We ran HSE06 hybrid DFT on interstitial O in α-quartz SiO2 in P3221 (net spin 1 μB at charge -1 and 0 μB at charge -2, in a metastable form at charge -2) and found that its mass-weighted displacement ΔQ between the charge states (-1/-2) is 3.71 amu^½ Å and its largest displacement of an atom between the charge states (-1/-2) is 0.53 Å.
When iridium at an interstitial site in alpha-Al2O3 (total magnetization (μB): 0 for q = +3, 1 for q = +2, metastable minimum for q = +2) is calculated with DD-r²SCAN (remark: the same atoms are lower as another defect), the mass-weighted displacement ΔQ between the charge states (+3/+2) is 2.01 amu^½ Å and the largest displacement of an atom between the charge states (+3/+2) is 0.23 Å.
When rhenium incorporated on the gallium sublattice in cubic GaAs (total spin moment of 1 μB in the +1 charge state and 0 μB in the 0 charge state) is calculated with r2SCAN meta-GGA, the mass-weighted displacement ΔQ between the charge states (+1/0) is 0.96 amu^½ Å and the largest displacement of an atom between the charge states (+1/0) is 0.04 Å.
We ran HSE06 hybrid DFT on H interstitial near the amorphous HfO2/amorphous In3GaZn2O8 interface (within amorphous In3GaZn2O8, 0.8 Å off interface 2, attached to 1 O in charge state q = +1, to 1 In in charge state q = -1) (remark: one site in one model; one charge is only metastable; this method missed its lab check; includes rebonding) and found that its mass-weighted displacement ΔQ between the charge states (+1/-1) is 10.3 amu^½ Å.
When tantalum incorporated on the hafnium sublattice in HfO2 in Pca21, no. 29 (total spin moment of 2 μB in the -1 charge state and 1 μB in the -2 charge state) is calculated with r2SCAN meta-GGA (remark: one charge is never the lowest (negative U)), the mass-weighted displacement ΔQ between the charge states (-1/-2) is 9.02 amu^½ Å and the largest displacement of an atom between the charge states (-1/-2) is 0.57 Å.
We ran HSE06 hybrid DFT on C_i near the SiO2/4H-SiC(1-100) interface (0.9 Å into the 4H-SiC from interface 1, bonded to 3 C at charge +2, bonded to 3 C + 1 Si at charge -4) (remark: one site in one model; a metastable level; includes a wider rearrangement of the stack; the defect moves or rebonds away from this site; not converged with the cell's size; an unsure charge correction; this method missed its lab check; includes rebonding) and found that its mass-weighted displacement ΔQ between the charge states (-1/-2) is 11.5 amu^½ Å.
When an O vacancy near the interface of amorphous Al2O3 on amorphous In3GaZn2O8 (4.2 Å into the amorphous In3GaZn2O8 from interface 2, at a site bonded to 3 In) is calculated with HSE06 hybrid DFT (remark: one site in one model; one charge is only metastable; the glass itself may hold the carrier; the defect moves or rebonds away from this site; not converged with the cell's size; a lower structure may be missing; this method missed its lab check; includes rebonding), the mass-weighted displacement ΔQ between the charge states (+2/0) is 31.5 amu^½ Å.
When a vacant silicon site in HfSiO4 in I41/amd, no. 141 (total magnetization (μB): 1 for q = -1, 2 for q = -2, metastable minimum for q = -2) is calculated with HISS (remark: one charge is never the lowest (negative U)), the mass-weighted displacement ΔQ between the charge states (-1/-2) is 3.75 amu^½ Å and the largest displacement of an atom between the charge states (-1/-2) is 0.18 Å.
When O interstitial near the amorphous SiO2/amorphous InGaZnO4 interface (0.4 Å into the amorphous InGaZnO4 from interface 2, bonded to 1 O + 1 Si at charge +1, bonded to 1 Si + 1 Zn at charge -2) is calculated with HSE06 hybrid DFT (remark: one site in one model; a metastable level; the glass itself may hold the carrier; the defect moves or rebonds away from this site; this method missed its lab check; includes rebonding), the mass-weighted displacement ΔQ between the charge states (0/-1) is 17.6 amu^½ Å.
We ran DD-r²SCAN on mercury incorporated on the silicon sublattice in beta-Si3N4 in P63/m, no. 176 (total spin moment of 1 μB in the -1 charge state and 0 μB in the -2 charge state) and found that its mass-weighted displacement ΔQ between the charge states (-1/-2) is 1.30 amu^½ Å and its largest displacement of an atom between the charge states (-1/-2) is 0.09 Å.
When iridium at an interstitial site in 4H-SiC (total spin moment of 0 μB in the +3 charge state and 1 μB in the +2 charge state) is calculated with HSE06 hybrid DFT (remark: one charge is never the lowest (negative U)), the mass-weighted displacement ΔQ between the charge states (+3/+2) is 1.23 amu^½ Å and the largest displacement of an atom between the charge states (+3/+2) is 0.12 Å.
When interstitial H in the Si3N4/Si(001) interface region (within amorphous Si3N4, 1.3 Å off interface 2, attached to 1 N in charge state q = +1, to 1 Si in charge state q = -1) is calculated with HSE06 hybrid DFT (remark: one site in one model; one charge is only metastable; a lower state of another sort isn't counted; the defect moves or rebonds away from this site; its depth differs with its charge; this method missed its lab check; includes rebonding), the mass-weighted displacement ΔQ between the charge states (0/-1) is 7.1 amu^½ Å.